First-principles data

Q: What does r2SCAN give for the B_Si–H complex near the interface between SiO₂ and the polar faces of 4H-SiC (3.7 Å into the 4H-SiC from its (0001) silicon-face interface with SiO₂ (interface 1)) (remark: one site in one model; not checked against measurements)?
A: The binding energy (bound if positive) versus interstitial H at a depth of 7.0 Å in 4H-SiC, Fermi energy at the VBM of 4H-SiC is 2.60 eV, the binding energy (bound if positive) versus interstitial H at a depth of 7.0 Å in 4H-SiC, Fermi energy at mid-gap of 4H-SiC is 2.69 eV and the binding energy (bound if positive) versus interstitial H at a depth of 7.0 Å in 4H-SiC, Fermi energy at the CBM of 4H-SiC is 0.28 eV.